Computed values

Compound & Space group & Theory & Result \\
\hline
Sc$_2$GaAl$_2$N$_5$ & R3m, rhombohedral & GGA-PBEsol & minimum optical phonon frequency ω$_{min}$ at the Γ point (imaginary modes negative) 112.8 cm^-1; ⟨ε$_∞$⟩ 8.338; lattice thermal conductivity perpendicular to the c axis at 300 K 11.74 W m⁻¹ K⁻¹; n$_∞$ (orientational average) 2.888 \\
Al$_2$S$_3$ (aluminium sulphide) & C2/m, monoclinic & HSE06 hybrid DFT & minimum optical phonon frequency ω$_{min}$ at the Γ point (imaginary modes negative) 81.90 cm^-1 \\
Sn$_4$SiS$_4$Se$_6$ & P3m1, trigonal & PET-OMAD-S+D3(BJ) (machine-learned potential) & minimum optical phonon frequency ω$_{min}$ at the Γ point (imaginary modes negative) 18.57 cm^-1 \\
PbGaAlS4 & P4/nbm & MACE-MPA-0 (machine-learned potential) & minimum optical phonon frequency ω$_{min}$ at the Γ point (imaginary modes negative) 20.48 cm^-1 \\